{"compound": "vacant O site near the interface of orthorhombic-phase HfO₂(100) on amorphous Al₂O₃", "system": "depth 0.8 Å into o-HfO₂ measured from interface 1, 1 Al + 2 Hf coordination", "method": "HISS", "remark": "one site in one model; the same calculation in HSE06 missed its lab check", "effective correlation energy U (charge +1) [eV]": 0.15, "effective correlation energy U (charge 0) [eV]": 0.94, "effective correlation energy U (charge -1) [eV]": 0.07}
{"compound": "bare Rh(111)", "system": "loss peak (mostly the C-H stretch of CH3 bonded to two Rh; the higher in wavenumber of 2 such) in the infrared difference spectrum (after less before, reacting groups only, field normal to the surface, 20 cm-1 line width) of the step Me* + H* → CH4 (earlier: CH4 dissociates at a bond to H), 1.0 nm² cell", "method": "r2SCAN+rVV10", "remark": "such values missed their lab check in r2SCAN+rVV10; the product may have lower forms", "harmonic wavenumber [cm-1]": 2996}
{"compound": "diamond (carbon)", "system": "substitutional Ni dopant (Ni_C), net charge +1, spin state S = 1/2, defect symmetry ~C2v", "method": "r2SCAN on HSE06 geometries", "net spin on all the C atoms [electrons]": 0.69, "net spin on all the Ni atoms [electrons]": 0.31}
{"compound": "intermediate in the aqueous oxidation of the Si-C bond of Si(OSiH3)2(OH)-CH3 (a cluster model of a low-k organosilicate) by H2O2 with F⁻", "system": "3 further explicit waters, etchant at 1 mol/L, its parts already together, multistep oxidation; at this point: adduct", "method": "B3LYP-D4/C-PCM", "Si-C distance (bond to the leaving group) [Å]": 1.871}
{"compound": "wurtzite zinc oxide", "space_group": "P6₃mc", "system": "Pt interstitial (Ptᵢ)", "method": "DD-RSH-CAM", "distance from the Pt atom to its nearest neighbour, O (charge +1) [Å]": 1.90, "distance from the Pt atom to its nearest neighbour, O (charge 0) [Å]": 1.99}
{"compound": "amorphous oxide of In and Zn in the atomic ratio 5:1", "system": "O atom (bonded to 4 In; 3.23 Å from the defect) at an O vacancy (charge +2; the missing O was bonded to 2 In and 1 Zn; nearest metals Zn at 2.3 Å, In at 2.3 Å, In at 2.5 Å, Zn at 3.0 Å and Zn at 3.1 Å)", "method": "LAK on r2SCAN geometries", "remark": "such values missed their lab check; a learned potential made the glass", "quadrupole coupling C_Q of ¹⁷O [MHz]": -2.34}
{"compound": "the reaction SiH3Cl* → SiH2Cl* + H* on Si-terminated Mo3Si(110) precovered with 17.7 F per nm²", "system": "1.35 nm² cell", "method": "harmonic transition-state theory on optB88-vdW//rev-vdW-DF2", "remark": "the same calculation in rev-vdW-DF2 missed its lab check on clean surfaces' barriers; the surface itself rearranges; the layer rearranges into a higher form than its reference, and a lower one may exist", "log10 of the forward rate constant in s⁻¹ (200 °C)": -19.9, "log10 of the forward rate constant in s⁻¹ (300 °C)": -14.5, "log10 of the forward rate constant in s⁻¹ (400 °C)": -10.8, "log10 of the backward rate constant in s⁻¹ (300 °C, per site at unit coverages)": 2.1, "log10 of the reaction probability per collision from the gas (300 °C, if the layer doesn't block it)": -26.4}
{"compound": "aqueous Si-Ge scission with HF₂⁻ as the etching species (Si(GeH₃)(OH)₂-GeH₃ cluster for SiGe)", "system": "6 extra explicit H2O, [etchant] = 1 M, associative pathway", "method": "ωB97M-V/SMD//B3LYP-D4", "remark": "this method missed its lab check", "Gibbs energy of the product complex relative to the separated reactants (25 °C) [kJ/mol]": -82.0}
{"compound": "monoclinic HfO₂(1̄11) hydroxylated to 2.3 bridged and 2.3 terminal OH groups/nm²", "system": "O atom (in C6H15O3Ti; bonded to C and Ti) of the adsorbed product of the step O-Ti(OiPr)3* + H2O → O-Ti(OH)(OiPr)2* + iPrOH (earlier: Ti(OiPr)4 binds at O-H and loses OiPr as iPrOH), surface concentration Γ = 0.76 nm⁻²", "method": "r2SCAN ΔSCF on r2SCAN+rVV10 geometries", "remark": "not checked against measurements; the product may have lower forms", "core-level O 1s binding-energy shift (relative to O bonded to C and Ti in gaseous Ti(OiPr)4) [eV]": -0.02, "initial-state part of the O 1s shift (relative to O bonded to C and Ti in gaseous Ti(OiPr)4) [eV]": 0.93, "final-state (screening) part of the O 1s shift (relative to O bonded to C and Ti in gaseous Ti(OiPr)4) [eV]": -0.95}
{"compound": "IrF₆ on IrSi(011) (axes b < a < c), Si termination, precovered with 10.2 H per nm²", "system": "lateral cell area: 1.57 nm²", "method": "r2SCAN+rVV10//rev-vdW-DF2", "remark": "the same calculation in rev-vdW-DF2 missed its lab check on clean surfaces", "adsorption energy (negative if bound) [eV]": -4.57}
{"compound": "Pd at the coincidence interface of Cu(111) with N-terminated wurtzite AlN(000-1)", "system": "one solute atom per 0.72 nm², matched at 13:9 surface cells, rotated by 13.9°, AlN strained by -2.2% and -2.2%", "method": "PBEsol", "remark": "the same calculation in r2SCAN missed its lab check; an idealized interface, with no sites tried inside the AlN; the cell's two interfaces act on each other across the thin layer; the fracture surfaces are metastable; the conductor would break within itself first; includes a transfer of charge that parted faces wouldn't have", "Rice-Wang change in the work of separation per solute atom (negative if embrittling) (solute on the AlN fracture surface) [eV]": 0.22}
{"compound": "SiC", "space_group": "P63mc", "system": "wurtzite structure, in tension along [0001], other stresses relaxed", "method": "PBEsol", "true tensile stress (at 15% tensile strain) [GPa]": 48.2, "true tensile stress (at 17.5% tensile strain) [GPa]": 47.2}
{"compound": "dangling bond on a silicon atom with two Si and one O nearest neighbors, in the vicinity of the HfSiO₄/Si(001) interface", "system": "0.6 Å into the Si from interface 2, the lower (001) face of Si against HfSiO4, total charge +1, reaction: Si-H → bare Si + H in a nearby bond", "method": "HSE06", "remark": "one path at one site in one model; this method missed its lab check", "energy of the transition state relative to the neutral passivated site alone and a hole at the valence edge of Si [eV]": 2.28}
{"compound": "zinc-blende ZnS", "space_group": "F-43m", "system": "N on S's site, charge -1, Td symmetry, atom: the defect's N, with 4 Zn as neighbours", "method": "r²SCAN", "on-site force constant (stiffest axis, with all other atoms held) [eV/Å²]": 15.2, "on-site force constant (middle axis, with all other atoms held) [eV/Å²]": 15.2, "on-site force constant (softest axis, with all other atoms held) [eV/Å²]": 15.2}
{"compound": "a Ga vacancy near the interface of SiO2 on GaN(1-100)", "system": "4.3 Å into the GaN from interface 2, at a site bonded to 4 N", "method": "HSE06", "remark": "one site in one model; a metastable level; the defect moves or rebonds away from this site; not converged with the cell's size; this method missed its lab check", "transition level above valence band of amorphous SiO2 (+2/+1) [eV]": 2.16, "transition level below conduction band of amorphous SiO2 (+2/+1) [eV]": 5.31}
{"compound": "polar Pca2₁ HfO₂ with cation-site fractions of 3.12% Ca and 6.25% Ta", "system": "fully relaxed, one Hf₂₉Ta₂CaO₆₄ SQS, uniform switching through the tetragonal P4_2/nmc structure", "method": "PBEsol", "remark": "not checked against measurements", "switching barrier [meV per formula unit]": 70.4, "energy of the reversed state relative to the start, with the dopants left in place [meV per formula unit]": -3.8, "spontaneous polarization (half the charge switched along c) [μC/cm²]": 54.4}
{"compound": "CH₃CH(CH₃)OH(ads) → CH₃CH(CH₂)OH(ads) + H(ads) on Ir(111) with 1.9 nm⁻² of preadsorbed hexafluoroacetylacetonate", "system": "1.61 nm² cell, hfac: hexafluoroacetylacetonate", "method": "RPBE//rev-vdW-DF2", "remark": "the clean surface's cell may differ in width", "energy of the transition state less that on the clean surface, both relative to the gas [eV]": 0.57}
{"compound": "amorphous In-Zn oxide (In:Zn = 1:5)", "system": "O atom (bonded to 4 Zn; 3.32 Å from the defect) at an O vacancy (charge 0; the missing O was bonded to 2 In and 2 Zn; nearest metals In at 1.7 Å, Zn at 1.9 Å, Zn at 2.1 Å, In at 2.9 Å and Zn at 3.2 Å)", "method": "HSE06 on r2SCAN geometries", "remark": "such values missed their lab check; a learned potential made the glass; it may ionize in a larger cell", "quadrupole coupling C_Q of ¹⁷O [MHz]": -1.48}
{"compound": "Mo(110)/amorphous Al₂O₃/Mo(110) with an excess of 6.2 O atoms nm⁻²", "system": "O atom (bonded to 4 Al at 1.84 to 2.08 Å; 2.5 Å from the defect's centre; 4.4 Å into the amorphous Al2O3 from the electrode's outer plane) at an O vacancy (3.7 Å into the amorphous Al2O3 from the electrode's outer plane) in a stack", "method": "LAK ΔSCF on r2SCAN geometries", "remark": "atoms' shifts narrowly missed their lab check; one small model of the interface; the stack has a lower, rebuilt form; the shift's zero is unsure by a few tenths of an eV", "core-level O 1s binding-energy shift (relative to the mean line 3 to 5.5 Å from the metal in the amorphous Al2O3 without the defect) [eV]": 1.21}
{"compound": "Zn₇MgSe₈", "space_group": "F4̄3m", "system": "Pt substituting for Mg (Pt_Mg), chemically ordered alloy", "method": "DD-RSH-CAM", "distance from the Pt atom to its nearest neighbour, Se (charge -2) [Å]": 2.38, "displacement of the Pt atom from the lattice site (charge -2) [Å]": 1.05}
{"compound": "Al₂O₃ (amorphous, clean surface)", "system": "etch step *AlBr + HBr(g) → *AlBr-Br + H (on 1 Br) (HBr splitting its H-Br bond; once the site has reacted with 1 HBr), site Al initially bonded to O (1.71 Å), O (1.79 Å), O (1.82 Å) and Br (2.27 Å), 1.11 nm² cell", "method": "r2SCAN+rVV10", "remark": "one patch of a glass that a learned potential made; so low a frequency is only rough", "lower bound on the transition state's imaginary frequency [cm-1]": 74}
{"compound": "silver", "space_group": "Fm3̄m", "system": "tin on a silver site at a coherent twin boundary (CTB) on (111)", "method": "r2SCAN (VASP)", "remark": "not checked against measurements", "segregation energy (on the site nearest the fault plane, negative if bound) [eV]": -0.025}
{"compound": "single Ag atom adsorbed on the pristine β-Si₃N₄(0001) surface", "method": "r2SCAN+rVV10", "remark": "it lies within the top layers, so is no ordinary adatom; the surface is metastable, as it has a lower form", "distance to the nearest N atom (at its lowest site) [Å]": 2.30, "height above the clean surface's outermost atom (at its lowest site) [Å]": 0.25, "Bader charge (at its lowest site) [e]": 0.48, "magnitude of its Hirshfeld spin moment (at its lowest site) [μB]": 0.06}
{"compound": "Ge dangling bond (backed by two Si and one Ge) with P in place of the Ge near the interface of SiO2 on relaxed Si0.25Ge0.75(001)", "system": "in the Si₀.₂₅Ge₀.₇₅, 1.4 Å away from interface 1", "method": "r²SCAN", "remark": "one site in one model; not checked against measurements", "passivation reaction energy (negative if exothermic) exchanging atoms with black P and Ge (Fermi level at mid-gap of Si0.25Ge0.75) [eV]": -1.02}
{"compound": "anatase titanium dioxide", "system": "Bi substituting for Ti (Bi_Ti), charge 0, spin 1/2, about D2d symmetry, nucleus: O with 2 Ti at 1.97 to 1.99 Å and 1 Bi at 2.18 Å, 2.18 Å from the atom with the most spin, mean of 2 alike", "method": "r2SCAN on HSE06 geometries", "remark": "this charge is never the stable one; in a test radical the isotropic part was over 25% off the all-electron value", "isotropic ¹⁷O hyperfine coupling a [MHz]": -26.5, "axial ¹⁷O hyperfine coupling b (A∥ = a + 2b) [MHz]": -17.4}
{"compound": "α-AlF3(01-12) with one added AlF3 unit", "system": "ligand transfer F* + Sn(acac)2 → acac* + SnF(acac), which hands acac to the added Al atom (originally bonded to 5 F), 1.92 nm² cell", "method": "RPBE//r2SCAN+rVV10", "remark": "not checked against measurements", "energy of the most strongly bound state found (relative to the separated reactants) [eV]": -0.53}
{"compound": "6-atom rhenium nucleus on the surface of monolayer MoS₂", "system": "most stable cluster geometry obtained, surface reaction not included", "method": "HSE06+D3(BJ)//r2SCAN+rVV10", "remark": "the same calculation in r2SCAN+rVV10 missed its lab check", "binding energy per atom against free atoms (positive if bound) [eV]": 4.40}
{"compound": "amorphous oxide of In and Zn in the atomic ratio 1:2", "system": "In atom (bonded to 6 O; 3.90 Å from the defect) at interstitial H (charge -1; as H on metal; nearest metals Zn at 1.6 Å, In at 1.9 Å, Zn at 2.1 Å, Zn at 2.6 Å and Zn at 3.2 Å)", "method": "LAK on r2SCAN geometries", "remark": "such values missed their lab check, which had only other elements; a learned potential made the glass; usually not the lowest form at this charge", "quadrupole coupling C_Q of ¹¹⁵In [MHz]": 165}
{"compound": "bare Cu2O(111)", "system": "surface O atom (bonded to H and 3 Cu; 0.1 Å below the adsorbate-free surface's top heavy atom) beside reacted HF (split into F (on Cu) and H (on O)), coverage 0.81 per nm²", "method": "r2SCAN on r2SCAN+rVV10 geometries", "remark": "another termination may be more stable; the surface is metastable, as it has a lower form; includes a rearrangement of the slab; other products may be lower", "Bader charge of O (ground state) [e]": -1.22, "Bader charge of O (with the core hole, counting its charge) [e]": -0.83}
{"compound": "niobium trialuminide", "space_group": "I4/mmm", "system": "D022 structure, loaded in constant isotropic tension of 2 GPa", "method": "r²SCAN", "lattice constant a [Å]": 3.851, "lattice constant c [Å]": 8.618}
{"compound": "short-circuited W/o-Hf₀.₅Zr₀.₅O₂/W heterostructure (polar Pca2_1 phase, all layers (001)-oriented)", "system": "sharp-interface monodomain model, 8 cation planes, ordered alloy supercell, W (bcc, Im-3m) strained to the film's in-plane cell, cubic fluorite reference for P", "method": "PBEsol on r2SCAN+rVV10 geometries", "remark": "the same calculation in r2SCAN+rVV10 missed its lab check; the electrode is strained by up to 5.2%; includes any change in the interface's bonding", "change in the electron barrier on polarization switching (pointing away from the electrode minus toward it) [eV]": -0.29}
{"compound": "amorphous oxide of In and Zn in the atomic ratio 2:1", "system": "O atom (bonded to 3 In; to 3 In and 1 Zn without the defect; 2.61 Å from the defect) at an O vacancy holding two H (charge +2; as one H on metal and a hydroxyl; the missing O was bonded to 4 In; nearest metals In at 2.1 Å, In at 2.3 Å, In at 2.3 Å, In at 2.7 Å and Zn at 3.7 Å)", "method": "HSE06 on r2SCAN geometries", "remark": "such values missed their lab check; a learned potential made the glass", "quadrupole coupling C_Q of ¹⁷O [MHz]": 4.95}